{"compound": "Mg4B6O13", "space_group": "I-43m", "method": "HSE06", "theoretical smallest direct gap [eV]": 6.97}